r2SCAN meta-GGA predicts that an C interstitial located at the Sigma 9 (221)[1$\bar{1}$0] symmetric tilt boundary in NiAl of CsCl type (ground-state solute position, one solute per 0.74 nm² of boundary) has a shortest C-Ni distance from the solute of 1.91 Å, a shortest C-Al distance from the solute of 1.99 Å, a Bader charge of the C solute of -2.35 e and a Voronoi volume of the C solute of 9.1 Å³.